1. amorphous multicomponent oxide with In, Ga and Zn cations in a mole ratio of 1:3:2, O atom (bonded to 1 In, 1 Ga and 2 Zn at 1.86 to 2.32 Å), no defects, quench #7: HSE06 on r2SCAN geometries (remark: such values missed their lab check; a learned potential made the glass) oxygen-17 quadrupolar coupling C_Q -2.27 MHz
2. a-InGaZnO<sub>4</sub> obtained at a quenching rate of 270 K ps⁻¹, O atom (bonded to 3 In; 3.49 Å from the defect) at interstitial H (charge -1; as a hydroxyl; nearest metals Ga at 2.3 Å, Ga at 2.8 Å, In at 3.3 Å, In at 3.3 Å and In at 3.6 Å): LAK on r2SCAN geometries (remark: such values missed their lab check; a learned potential made the glass; metals trap two of the electrons, and in HSE06 such forms are almost never as stable as charge +1) oxygen-17 quadrupolar coupling C_Q 4.58 MHz
3. amorphous In-Ga-Zn oxide (In:Ga:Zn = 2:1:3), O atom (bonded to 2 In and 1 Zn; to 3 In and 1 Zn without the defect; 3.72 Å from the defect) at interstitial H (charge -1; as a hydroxyl; nearest metals Zn at 2.4 Å, Zn at 2.6 Å, In at 2.7 Å, In at 2.7 Å and Zn at 2.8 Å): HSE06 on r2SCAN geometries (remark: such values missed their lab check; a learned potential made the glass; it may ionize in a larger cell; metals trap two of the electrons, and in HSE06 such forms are almost never as stable as charge +1; includes a lasting rearrangement of the glass) oxygen-17 quadrupolar coupling C_Q 4.21 MHz
4. amorphous In-Ga-Zn oxide (In:Ga:Zn = 3:1:2), O atom (bonded to 1 In, 1 Ga and 2 Zn; 2.79 Å from the defect) at an O vacancy holding two H (charge +2; as one H on metal and a hydroxyl; the missing O was bonded to 1 In, 1 Ga and 2 Zn; nearest metals Zn at 1.7 Å, Ga at 2.0 Å, Zn at 2.1 Å, In at 3.0 Å and Ga at 3.4 Å): LAK on r2SCAN geometries (remark: such values missed their lab check; a learned potential made the glass; includes a lasting rearrangement of the glass) oxygen-17 quadrupolar coupling C_Q -2.72 MHz